Formula; Method; Remark; Segregation energy of the defect from the ZrN lattice interior (negative = trapped at the boundary) [eV]
diffusion of the N vacancy along the Σ5 (310)[001] symmetric tilt grain boundary in rock-salt ZrN; r²SCAN; "not checked against measurements; the host has moments that may be an artifact"; -0.31